Calculated properties

According to HSE06, the (110) surface of Si2C in I41/amd (8.0 Å film) has a WF of 5.14 eV.